Simulation summary

Task: estimate the r2SCAN+D3(BJ)-ATM result for a Nb dopant on a Zr site (Nb_Zr) in TiZrSe4 in P2/m (1-in-4 replacement).
Answer: density of states within about 0.4 eV of the Fermi energy 0.364 states/eV per atom

Q: What does DFT (PBEsol) give for the neutral N interstitial (N_i) in Au9MnMg2 in P4/mmm (relative to the pure elements, supercell of 24 atoms)?
A: The defect formation enthalpy ΔH_f is 2.57 eV.

Q: What does N12-SX give for a (110) slab of AlNiLaMg (film thickness ~8 Å, plane indexed on the ordered lattice)?
A: The density of states within about 0.2 eV of the Fermi energy is 0.408 states/eV per atom.

Task: estimate the rVV10 result for a neutral Ga-site vacancy (V_Ga) in digallium pentatelluride in C2/m (in the tellurium-rich limit, using a cell of 35 atoms).
Answer: defect formation enthalpy ΔH_f 1.46 eV

Q: What does hybrid DFT (HSE06) give for a neutral Al vacancy (next to 6 Al and 8 Ni) in PtNi5Al6 in Pmmm (24-atom cell, from the pure elements) (remark: doubtful: it includes the strain energy of another functional's geometry)?
A: The defect formation enthalpy ΔH_f is 2.98 eV.

Q: What does hybrid DFT (HSE06) give for a neutral O-site vacancy (V_O) (site 4 of 4) in Ti2Mg2CaO7 in Imm2 (24-atom supercell)?
A: The calculated largest gap near E_F is 3.106 eV, the calculated electronic gap between occupied and empty levels is 0.000 eV, the total magnetization of the cell is 2 Bohr magnetons and the largest on-site spin moment is 0.684 Bohr magnetons.

Task: estimate the optB88-vdW result for Sn substituting for Pb in SrYPb6 in Fm-3m (1 in 24) (remark: doubtful).
Answer: density of states within about 0.4 eV of the Fermi energy 0.433 states/eV per atom

Task: estimate the DFT (r2SCAN) result for tantalum metal in Im-3m.
Answer: density of states within about 0.4 eV of the Fermi energy 1.263 states/eV per atom

Task: estimate the MACE-MPA-0 (machine-learned potential) result for the MoZnN2 (11-20) surface in P63/mmc (film 4.3 angstroms in thickness).
Answer: surface energy 1.28 J m⁻²

Q: What does hybrid DFT (HSE06) give for the Pb2MgS2Se (11-20) surface in P-3m1 (film 8.1 angstroms in thickness)?
A: The ⟨d_NN⟩ is 2.614 angstrom, the slab thickness d between the centres of the outermost atoms is 6.658 angstrom and the min. internuclear distance is 2.448 angstrom.

Q: What does PBEsol+U give for a S dopant on an O site (S_O) (next to 2 Mn and 1 W) in WHfMn2O8 in Cmmm (1-in-16 replacement) (remark: not the ground state)?
A: The total magnetization of the cell is 16 Bohr magnetons and the largest on-site spin moment is 3.837 Bohr magnetons.

Task: estimate the DFT (PBEsol) result for the (110) surface of Sc2RhZn in Fm-3m (6.9 Å film).
Answer: surface energy 1.45 J m⁻²

Q: What does rVV10 give for an atomically thin sheet of ZrHf3S2Se6 in Pm (1-layer)?
A: The hole effective mass m_h* harmonically averaged over directions is 0.195 m₀.

Task: estimate the DFT (PBEsol) result for the Ga2NiRhLa (100) surface in P4/nmm (film 8.5 angstroms in thickness).
Answer: surface energy 1.47 J m⁻²

Q: What does DFT (r2SCAN) give for a Ge dopant on a Sb site (Ge_Sb) (site 4 of 4) in In4CdSb4S in Cm (1-in-12 replacement)?
A: The substitutional energy is 1.10 eV.

Task: estimate the HSE06+D3(BJ) result for HfSbSe4 in C2/m.
Answer: calculated energy gap 0.00 eV

Q: What does hybrid DFT (HSE06) give for the ZnPt5Ta4 (101) surface in P4/mmm (film 11.1 angstroms in thickness)?
A: The density of states within about 0.2 eV of the Fermi energy is 0.454 states/eV per atom.

Q: What does DFT (r2SCAN) give for OsRb2F2Cl4 in C2/m?
A: The lattice constant a is 11.23 angstrom, the b is 7.036 angstrom and the c is 5.654 angstrom.

Task: estimate the DFT (PBEsol) result for V substituting for Ta in GdTaO4 in P2/c (1 in 4).
Answer: lattice constant a 5.105 angstrom, b 5.460 angstrom, c 5.303 angstrom, ⟨d_NN⟩ (dopant site, 6-fold coordination) 1.950 angstrom and volume change per atom -1.587 %

Task: estimate the DFT (r2SCAN) result for an In dopant on a Zr site (In_Zr) (6-fold site) in AlZr3C2 MAX phase in P63/mmc (1-in-18 replacement).
Answer: density of states within about 0.4 eV of the Fermi energy 0.283 states/eV per atom

Task: estimate the DFT (PBEsol) result for a neutral Cu-site vacancy (V_Cu) in Al4CuRu in P4/mmm ((001)-oriented, in-plane biaxial strain of +0.75%, supercell size 24 atoms).
Answer: density of states within about 0.4 eV of the Fermi energy 0.482 states/eV per atom

Q: What does DFT (LDA) give for the Si2CGe (010) surface in C2/m (film 5.3 angstroms in thickness) (remark: doubtful: it includes the strain energy of another functional's geometry)?
A: The surface energy is 1.10 J m⁻².

Task: estimate the HLE17 result for MnFe2Si in Fm-3m.
Answer: density of states within about 0.4 eV of the Fermi energy 1.041 states/eV per atom, spin polarization around the Fermi energy -54.99 % and largest on-site spin moment 2.979 Bohr magnetons

Q: What does BEEF-vdW give for Cu2Ir3 in R-3m (remark: doubtful: it includes the strain energy of another functional's geometry)?
A: The ΔH_f is 0.10 eV atom⁻¹.

Q: What does hybrid DFT (HSE06) give for an Ag dopant on a Pb site (Ag_Pb) (site 1 of 2) in VPb2O2F5 in P-1 (1-in-8 replacement)?
A: The calculated largest gap near E_F is 2.325 eV, the calculated electronic gap between occupied and empty levels is 1.748 eV, the total magnetization of the cell is 1 Bohr magnetons and the largest on-site spin moment is 0.590 Bohr magnetons.

Q: What does hybrid DFT (HSE06) give for the Ni3Fe2Mn (010) surface in Amm2 (film 5.2 angstroms in thickness)?
A: The total magnetic moment per atom is 2.12 μB per atom.

Q: What does hybrid DFT (HSE06) give for a neutral Ni antisite on the Pt site (Ni_Pt) (next to 6 Ni and 6 Pt) in Ni3Pt4Co in C2/m (relative to the pure elements, supercell of 24 atoms) (remark: doubtful: it includes the strain energy of another functional's geometry)?
A: The defect formation enthalpy ΔH_f is 0.18 eV.

Q: What does HISS give for the Al2MgBaSi (100) surface in Imm2 (film 9.0 angstroms in thickness) (remark: doubtful: it includes the strain energy of another functional's geometry)?
A: The surface energy is 0.72 J m⁻².

Q: What does r2SCAN+SOC give for a Sb dopant on a Sn site (Sb_Sn) in SnMg2SrSi in I4mm (1-in-5 replacement)?
A: The substitutional energy is -0.40 eV.

Q: What does vdW-DF give for Se substituting for Te (next to 1 Cd and 3 Zn) in Cd2Zn2S3Te in P3m1 (1 in 6)?
A: The calculated electronic gap between occupied and empty levels is 0.000 eV.

Task: estimate the HISS result for Sc3Ru2Ga in P4/mmm.
Answer: density of states within about 0.4 eV of the Fermi energy 0.349 states/eV per atom

Q: What does SevenNet-l3i5 (machine-learned potential) give for Cr2Mn3RbS8 in C2/m?
A: The ΔH_f is -0.74 eV atom⁻¹.